Computed values

Q: What does r²SCAN give for MoPt3 (P4/mmm)?
A: The density of states within about 0.4 eV of the Fermi level is 0.777 states/eV per atom.

Task: estimate the DD-PBE0 result for Ga$_{3}$BP$_{4}$ (Amm2, orthorhombic).
Answer: calculated widest gap near the Fermi level 1.438 eV and calculated gap between filled and empty levels 1.438 eV

Task: estimate the HSE result for tetragonal perovskite PbTiO$_{3}$.
Answer: calculated widest gap near the Fermi level 3.063 eV and calculated gap between filled and empty levels 3.063 eV

Q: What does r²SCAN give for a neutral missing iron atom (VFe) in Cu$_{3}$FeSe$_{4}$ (copper iron selenide) (P-43m, cubic) (32-atom cell)?
A: The mean outward shift of the defect site's first shell of neighbours is -0.064 Å and the largest shift of a host atom is 0.079 Å.

Q: What does r²SCAN+rVV10 give for the (110) face of La-Ag-Cu compound La$_{5}$Ag$_{4}$Cu (P4/mmm, tetragonal) (10.4 Å film)?
A: The work function is 2.93 eV.

Task: estimate the GGA-PBEsol result for the ordered InAs$_{0.25}$Sb$_{0.75}$ (010) surface (C2/m, monoclinic) (10.4 Å film).
Answer: work function 4.43 eV

Q: What does GGA-PBEsol give for the (100) face of Ca-Pt-Au-Al compound CaPtAuAl$_{2}$ (P4/nmm, tetragonal) (6.4 Å film) (remark: doubtful)?
A: The density of states within about 0.2 eV of the Fermi level is 0.382 states/eV per atom.

Task: estimate the HSE result for a neutral missing selenium atom (VSe) in Ca$_{2}$Mn$_{2}$O$_{2}$SSe (P1, triclinic) (32-atom cell).
Answer: mean outward shift of the defect site's first shell of neighbours -0.409 Å and largest shift of a host atom 0.442 Å

Q: What does HSE give for a neutral N vacancy (site 3 of 5) in Ga2Al4N5As (Cm) (24-atom cell, from the pure elements) (remark: doubtful: it includes the strain energy of another functional's geometry)?
A: The formation energy is 2.60 eV.

Q: What does HSE give for the (11-20) face of FrZnAs (francium zinc arsenide) (P-6m2, hexagonal) (4.2 Å film)?
A: The calculated band gap is 1.62 eV.

Q: What does GGA-PBEsol give for Cs$_{2}$InCrI$_{6}$ (cesium indium chromium iodide) (Fm-3m, cubic) (remark: not the ground state)?
A: The formation energy is -1.05 eV per atom.

Task: estimate the PET-OMat-S (machine-learned potential) result for the Co-Pd-Ni compound CoPd$_{4}$Ni$_{3}$ (P3m1, trigonal).
Answer: volume 13.3 Å³ per atom